DFT results

C$_{4}$H$_{10}$Cl$_{2}$FeN$_{2}$ [C2/c, No. 15] was studied in r²SCAN+rVV10, where its elastic tensor component C$_{11}$ equals 25.6 GPa, its elastic tensor component C$_{12}$ equals 17.8 GPa, its elastic tensor component C$_{13}$ equals 18.1 GPa, its elastic tensor component C$_{22}$ equals 38.5 GPa, its elastic tensor component C$_{23}$ equals 20.3 GPa and its elastic tensor component C$_{33}$ equals 47.7 GPa.
Ba2IrGe2 [C2/m] was studied in DFT (r2SCAN), where its elastic tensor component C$_{46}$ equals 3.2 GPa.